First-principles data

Crystal, Case, Functional, Remark, Principal value of A(⁶⁹Ga) closest to zero [MHz], ⁶⁹Ga principal hyperfine coupling constant (second largest in magnitude) [MHz], ⁶⁹Ga A-tensor eigenvalue of largest magnitude [MHz]
monoclinic gallium(III) oxide, "complex of C incorporated on the O sublattice and an O vacancy (C_O–V_O), charge +1, spin 1/2, on the O site with 3 Ga at a mean 1.91 Å and the O site with 4 Ga at a mean 2.01 Å, about Cs symmetry, nucleus: Ga with 3 O at 1.87 to 1.89 Å and 1 C at 1.94 Å, 1.94 Å from the atom with the most spin", hybrid DFT (HSE06), this charge is never the stable one; the isotropic part lacks core polarization, -93.4, -125, -128
wurtzite gallium nitride, "interstitial Fe atom (Feᵢ), charge +2, spin 2, about Cs symmetry, nucleus: Ga with 4 N at 1.85 to 2.07 Å and 1 Fe at 2.40 Å, 2.4 Å from the atom with the most spin, mean of 2 alike", hybrid DFT (HSE06), the isotropic part lacks core polarization, -18.1, -20.7, -21.2